DFT results

Calculations on a substitutional Ru dopant in diamond-cubic Ge (spin-1/2 defect with charge -1, symmetry close to C3v, in the experimental host lattice) with DFT-HSE06 (remark: sensitive to the k-mesh) yield a total spin population on the Ge atoms of 0.57 electrons and a total spin population on the Ru atoms of 0.43 electrons.
With DFT-HSE06, we obtain for a Tc-for-Ge substitution in tetragonal GeO2 (Q = +1, S = 1, pseudo-C2h symmetry) (remark: the ground state is unsure) a total spin population on the Ge atoms of 0.06 electrons, a total spin population on the O atoms of 0.37 electrons and a total spin population on the Tc atoms of 1.57 electrons.